Computed values

Q: What does DFT-PBEsol give for WIr2Co in I4/mmm, #139 (up-up-down-down spin configuration)?
A: The net magnetic moment μ is 0.0 μB per atom.

Task: estimate the PBEsol+SOC result for BaFeRhO6 in P312, #149 (at 1.5 GPa) (remark: doubtful).
Answer: D(E) averaged from about 0.2 eV below to about 0.2 eV above EF 0.283 states/eV per atom, max. atomic spin moment ms 1.777 μ_B and max. abs. orbital moment on a single atom 0.014 μ_B

Q: What does DFT-PBEsol give for Mg2ScTiIr2Zn2 in P-4m2?
A: The bulk modulus B is 128 GPa.

Q: What does HSE12 give for In5GaN3Sb3 in P3m1, #156?
A: The calculated VBM–CBM gap is 0.0 eV.